transition-state theory on HSE06-D3(BJ)//r2SCAN+rVV10 run on amorphous SiO2 with 4.1 OH per nm², reaction [C4H9O3P]H* + MoF6 → [C4H9O3P]MoF5* + HF at a full inhibitor layer of butylphosphonic acid (bound by BuPO3H2 + OH* → PC4H10O3* + H2O; 3.4 per nm²), 1.45 nm² cell, gas at 10 Pa (remark: not checked against measurements; from a constrained structure, not a true saddle; one patch of a glass that a learned potential made; the products lie above the transition state; the slab has a lower form; the top may be a constrained point on the way into the layer; with estimated vibrations) finished: activation energy for reaction out of the adsorbed state from the Arrhenius equation at 400 °C = 0.89 eV, log k (base 10, k in s⁻¹) for the surface reaction from the adsorbed state at 400 °C = 6.6, log10 of the fraction of impinging molecules that react at 400 °C = -6.3
transition-state theory on rev-vdW-DF2//r2SCAN+rVV10 run on β-Si3N4(0001) with 6.0 OH and 6.0 NH per nm², reaction O-H* + Ru(tmm)(CO)3 → O-Ru(CO)3(tmm·H)* (Ru(tmm)(CO)3 = tricarbonyl(trimethylenemethane)ruthenium) at a full inhibitor layer of bis(dimethylamino)dimethylsilane (bound by SiMe2(NMe2)2 + H* → SiC4H12N* + C2H7N; 2.0 per nm²), less one molecule per cell,, 1.50 nm² cell, gas at 10 Pa (remark: not checked against measurements; the slab has a lower form; with estimated vibrations) finished: activation energy for reaction out of the adsorbed state from the Arrhenius equation at 250 °C = 1.33 eV, log k (base 10, k in s⁻¹) for the surface reaction from the adsorbed state at 250 °C = -0.4, log kb (base 10, backward reaction, s⁻¹) at 250 °C = 3.6, log10 of forward reaction events per site per second at 250 °C, disregarding the reverse reaction = -8.7
transition-state theory on ωB97M-V//r2SCAN+rVV10 run on amorphous HfO2 with 6.7 OH per nm², reaction O-H* + HfCp(NMe2)3 → O-Hf(C5H5)(NMe2)2* + HNMe2 (HfCp(NMe2)3 = (cyclopentadienyl)tris(dimethylamido)hafnium) at a full inhibitor layer of butanoic acid (bound by nPrCOOH + OH* → C4H7O2* + H2O; 5.0 per nm²), less one molecule per cell,, 1.19 nm² cell, gas at 10 Pa (remark: not checked against measurements; a surface atom is drawn up, over an unknown barrier; an unconfirmed saddle; one patch of a glass that a learned potential made; with estimated vibrations) finished: activation energy for reaction out of the adsorbed state from the Arrhenius equation at 250 °C = 1.88 eV, log k (base 10, k in s⁻¹) for the surface reaction from the adsorbed state at 250 °C = -7.6, log kb (base 10, backward reaction, s⁻¹) at 250 °C = 6.9, log10 of the fraction of impinging molecules that react at 250 °C = -16.6
transition-state theory on r2SCAN+rVV10 run on pristine W(110), reaction Mo(CO)6 → Mo(CO)5* + CO* at a full inhibitor layer of pyrrole (bound by pyrrole → C4H4N* + ½ H2; 4.7 per nm²), 1.48 nm² cell, gas at 10 Pa (remark: not checked against measurements; an unconfirmed saddle; the inhibitors move aside, over an unknown barrier; with estimated vibrations) finished: activation energy for reaction out of the adsorbed state from the Arrhenius equation at 250 °C = 1.63 eV, log10 of the frequency factor for reaction of the adsorbed molecule in s⁻¹ at 250 °C = 10.0, log k (base 10, k in s⁻¹) for the surface reaction from the adsorbed state at 250 °C = -5.7, log kb (base 10, backward reaction, s⁻¹) at 250 °C = -4.6, log10 of the fraction of impinging molecules that react at 250 °C = -16.6
transition-state theory on HSE06-D3(BJ)//r2SCAN+rVV10 run on OH-terminated amorphous Al2O3 (7.2 OH nm⁻²), reaction [C2H3O2]* + Mo(cht)(CO)3 → [C2H3O2]Mo(cht)(CO)2* + CO (Mo(cht)(CO)3 = tricarbonyl(cycloheptatriene)molybdenum) at a full inhibitor layer of acetic acid (bound by AcOH + OH* → C2H3O2* + H2O; 5.4 per nm²), less one molecule per cell,, 1.11 nm² cell, gas at 10 Pa (remark: not checked against measurements; from a constrained structure, not a true saddle; one patch of a glass that a learned potential made; the reference layer relaxed to a lower form; the slab has a lower form; with estimated vibrations) finished: activation energy for reaction out of the adsorbed state from the Arrhenius equation at 250 °C = 1.81 eV, log k (base 10, k in s⁻¹) for the surface reaction from the adsorbed state at 250 °C = -5.6, log kb (base 10, backward reaction, s⁻¹) at 250 °C = 6.0, log10 of the fraction of impinging molecules that react at 250 °C = -15.8
transition-state theory on optB88-vdW//r2SCAN+rVV10 run on OH-terminated amorphous Ta2O5 (4.7 OH nm⁻²), reaction OH* + Hacac → acac* + H2O (Hacac = acetylacetone (enol)), 1.27 nm² cell, gas at 10 Pa (remark: r2SCAN+rVV10 missed its lab check on sticking probabilities; one patch of a glass that a learned potential made; the slab has a lower form) finished: activation energy for reaction out of the adsorbed state from the Arrhenius equation at 250 °C = 0.27 eV, log k (base 10, k in s⁻¹) for the surface reaction from the adsorbed state at 250 °C = 10.1, log kb (base 10, backward reaction, s⁻¹) at 250 °C = 12.9, log10 of the fraction of impinging molecules that react at 250 °C = 0.0
transition-state theory on optB88-vdW//r2SCAN+rVV10 run on pristine Ru(0001), reaction [CH3O3S]* + Ru(tmm)(CO)3 → [CH3O3S]Ru(tmm)(CO)2* + CO (Ru(tmm)(CO)3 = tricarbonyl(trimethylenemethane)ruthenium) at a full inhibitor layer of methanesulfonic acid (bound by MeSO3H → CH3SO3* + ½ H2; 5.7 per nm²), 1.57 nm² cell, gas at 10 Pa (remark: not checked against measurements; an unconfirmed saddle; with estimated vibrations) finished: activation energy for reaction out of the adsorbed state from the Arrhenius equation at 250 °C = 1.43 eV, log k (base 10, k in s⁻¹) for the surface reaction from the adsorbed state at 250 °C = -1.4, log10 of the fraction of impinging molecules that react at 250 °C = -15.0
transition-state theory on r2SCAN+rVV10 run on pristine Cu(111), reaction aniline → NHPh* + H* (by N-H scission), 0.88 nm² cell, gas at 10 Pa (remark: this method missed its lab check on sticking probabilities) finished: activation energy for reaction out of the adsorbed state from the Arrhenius equation at 250 °C = 1.00 eV, log10 of the frequency factor for reaction of the adsorbed molecule in s⁻¹ at 250 °C = 12.5, log k (base 10, k in s⁻¹) for the surface reaction from the adsorbed state at 250 °C = 2.9, log kb (base 10, backward reaction, s⁻¹) at 250 °C = 5.4, log10 of the fraction of impinging molecules that react at 250 °C = -3.9
transition-state theory on HSE06-D3(BJ)//r2SCAN+rVV10 run on Cu2O(100) with 5.6 bridging OH per nm² (a model of copper's native oxide), reaction C6H11O* + H2O → C6H12O + OH* at a full inhibitor layer of 3-hexyne (bound by hexyne + H* → C6H11*; 2.8 per nm²), 1.43 nm² cell, gas at 10 Pa (remark: r2SCAN+rVV10 missed its lab check on layers' densities and losses; the adsorbed and transition states count from slightly different forms of the surface; the reference surface relaxed to a lower form) finished: activation energy for reaction out of the adsorbed state from the Arrhenius equation at 250 °C = 0.89 eV, log k (base 10, k in s⁻¹) for the surface reaction from the adsorbed state at 250 °C = 3.5